Formula; Space group; System; Method; Remark; Work function [eV]
Hf₂Co₆B(111) surface; Fm3̄m, no. 225; t_film = 12.9 Å; PBEsol; -; 4.93
Ti₅In(101̄0) surface; P6̄2m, no. 189; t_film = 17.5 Å; HSE06; -; 3.04
La₂NiGaSi₂(100) surface; Imm2, no. 44; t_film = 8.3 Å; PBEsol; -; 3.41
RuPd₅GeSi₂(110) surface; Amm2, no. 38; t_film = 6.9 Å; PBEsol; -; 4.72
ZrTa₂WC₄; -; slab model of the (112̄0) surface, thickness ≈ 8 Å, V substituted for the outermost Ta; PBEsol; -; 4.04
ZrNb2WN4; P3m1; (11-20) surface, 5.9 Å film; optPBE-vdW; -; 4.01
Ti4FeNi; P4/mmm; (101) surface, 11.3 Å film; r2SCAN; -; 3.27
CrP₂(100) surface; C2/m, no. 12; t_film = 17.6 Å; HSE03; -; 4.64
HfNb₂MoC₄(010) surface; C2/m, no. 12; t_film = 6.3 Å; PBEsol; -; 3.99
TaNb₈(100) surface; I4/mmm, no. 139; t_film = 9.8 Å; r2SCAN; -; 3.56
TaWO₄(100) surface; Pmn2₁, no. 31; t_film = 4.1 Å; HSE06; -; 2.66
V₃Ni₂(110) surface; I4/mmm, no. 139; t_film = 3.5 Å; r2SCAN; -; 4.16
LaYS₂(112̄0) surface; R3̄m, no. 166; t_film = 3.9 Å; HSE06; -; 2.38
WMoTe₄; Pmn2₁, no. 31; 2D sheet, 1-layer slab; rev-vdW-DF2; -; 4.67
Sc6Zn5Si; Cmmm; (010) surface, 21.0 Å film; HSE06; -; 3.98
TaAu5; -; (10-10) film, about 13 Å thick ({11-20} on the underlying hexagonal axes); HSE06; -; 5.23
YbMgGe(100) surface; Pnma, no. 62; t_film = 14.4 Å; r2SCAN; -; 2.16
Sc₄RuPd₃(110) surface; P4/mmm, no. 123; t_film = 11.3 Å; PBEsol; -; 3.84
La₅AgZn₄; -; slab model of the (110) surface, thickness ≈ 8 Å, Li substituted for the outermost Ag; HSE06; -; 3.07
AuPb₃(100) surface; I4̄2m, no. 121; t_film = 9.0 Å; r2SCAN; -; 3.85
TbNi2B2C; I4/mmm; (100) surface, 3.5 Å film; PBEsol; -; 4.31
Y₃RhPd₂In₂Sn(010) surface; Amm2, no. 38; t_film = 19.7 Å; PBEsol; -; 3.59
MgMnAu2; Fm-3m; (110) surface, 6.8 Å film; r2SCAN+rVV10; -; 4.28
Zr₄GaSi; -; slab model of the (101) surface, thickness ≈ 8 Å, indices referred to the ordered cell, Cd substituted for the outermost Ga; r2SCAN; -; 3.64
La₂ZnSi(010) surface; P2₁/m, no. 11; t_film = 6.2 Å; vdW-DF3-opt1; -; 3.09
U₂SbN₂(101) surface; I4/mmm, no. 139; t_film = 3.6 Å; r2SCAN; doubtful; 2.84
NbNi₂Al(110) surface; P4/mmm, no. 123; t_film = 13.7 Å; HSE06; -; 4.39
MnSeF; P3m1, no. 156; 2D sheet, 2-layer; r2SCAN; doubtful; 5.59
WPtCu(100) surface; P4/nmm, no. 129; t_film = 6.9 Å; r2SCAN; -; 4.69
Sn₂Te₃; Pnma, no. 62; 2D sheet, 2-layer; rev-vdW-DF2; -; 4.99
Mg₅Sn₂(110) surface; Ibam, no. 72; t_film = 13.1 Å; OFR2; -; 3.55
Sr₂ZnGeN(010) surface; P2₁/m, no. 11; t_film = 9.4 Å; WC; -; 3.20